Calculated properties

Crystal & Space group & System & Theory & Remark & Result \\
\hline
tetragonal ordered AgIn$_{0.5}$Ga$_{0.5}$Te$_2$ & No. 82 & - & HSE06 & - & minimum vertical separation between the two lowest conduction bands near the CBM (HSE06, up to 5 eV) 1.54 eV \\
MgSnN2 & Pna21 & (210) surface & r2SCAN+rVV10 & may be polar & E$_{surf}$ 2.06 J/m2 \\
MgSnP2 & I-42d & (110) surface & HSE06, as a correction to r2SCAN & about 0.4 eV less on a face of like energy & ionization energy (HSE06) 5.84 eV; E$_{vac}$ − E$_C$ (HSE06) 3.72 eV \\
monoclinic ordered Ta$_{0.75}$Nb$_{0.25}$VO$_5$ & No. 6 & - & DD-r2SCANH with spin-orbit coupling & - & calculated band gap E$_g$ 4.26 eV \\
monoclinic HgMoO$_4$ & No. 15 & - & r2SCAN & - & formation enthalpy -1.58 eV atom⁻¹ \\
monoclinic Cu$_2$O(SO$_4$) & No. 12 & - & r2SCAN & - & energy gain of the most stable spin configuration, collinear or otherwise, over ferromagnetic alignment 12 meV per magnetic atom \\
cubic La$_3$GeN & No. 221 & - & r2SCAN+rVV10 & - & formation enthalpy -1.07 eV atom⁻¹ \\
SrO3 & Aea2 & - & HSE06 & - & calculated direct gap E$_g$^dir 4.50 eV; calculated band gap in the presence of spin-orbit coupling 4.50 eV \\
Y3Sb2Te & Immm & (105) surface & r2SCAN+rVV10 & - & E$_{vac}$ − E$_F$ 3.38 eV \\
CdGa10O16 & R3m & (0001) surface & r2SCAN & - & E$_{surf}$ 0.87 J/m2 \\
hexagonal FeTa$_3$S$_6$ & No. 182 & - & rev-vdW-DF2 & - & formation enthalpy -1.10 eV atom⁻¹ \\
tetragonal La$_2$Au$_3$Al$_4$Ge & No. 115 & - & r2SCAN & - & calculated density 8.42 g/cm³; energy above the convex hull of competing phases 0 meV per atom; cohesive energy 4.42 eV atom⁻¹; density of states at the Fermi level 0.34 per eV per atom \\
triclinic RbSbBrF$_3$ & No. 2 & (1$\bar{3}$0) slab & r2SCAN+rVV10 & - & E$_{surf}$ 0.27 J/m2 \\
rhombohedral Bi$_{10}$Se$_3$ & No. 166 & - & Boltzmann equation in r2SCAN+D4 & without scattering by electrons; metallic, and in good metals electrons carry most of the heat; the lattice part leaves out scattering by electrons, so may be too high & r2SCAN BTE lattice thermal conductivity at room temperature, averaged over x, y and z 1.24 W/(m K) \\
BeGeAs2 & I-42d & - & HSEsol & - & calculated direct gap E$_g$^dir 1.59 eV; calculated band gap in the presence of spin-orbit coupling 1.10 eV; calculated density 4.98 g/cm³; energy above the convex hull of competing phases -65 meV per atom \\
orthorhombic NaHgF$_3$ & No. 62 & (100) slab & r2SCAN+rVV10 & perhaps lowered by a distortion & E$_{surf}$ 0.51 J/m2 \\
cubic Sc$_2$RhAl & No. 225 & (311) slab & r2SCAN & - & E$_{surf}$ 1.47 J/m2 \\
hexagonal LiBaAs & No. 187 & - & r2SCAN & - & average volume per atom 27.2 Å³/atom \\
monoclinic SrNb$_2$O$_6$ & No. 14 & (10$\bar{1}$) slab & r2SCAN & - & E$_{surf}$ 1.02 J/m2 \\
half-Heusler YPtSb & - & - & r2SCAN, for one domain at 0 K & - & magnitude of the longitudinal piezoelectric coefficient d$_{33}$ along c 0.0 pC/N \\
orthorhombic In$_2$AlP$_3$ & No. 44 & - & HSE06 & - & formation enthalpy -0.46 eV atom⁻¹ \\
rhombohedral Fe$_4$CoAl$_2$ & No. 166 & (01$\bar{1}$5) slab & r2SCAN & - & E$_{vac}$ − E$_F$ 3.92 eV \\
cubic LiBC$_4$N$_4$ & No. 215 & - & an optimally tuned hybrid (PBE-based) & - & calculated lowest direct band gap minus fundamental band gap from the optimally tuned hybrid 0.12 eV; tuned short-range Fock exchange fraction α 48.0 %; spread of the Wannier function used for tuning 1.40 Å² \\
NbO2F & Cc & - & r2SCAN & - & net magnetic moment μ 0.00 Bohr magnetons per atom \\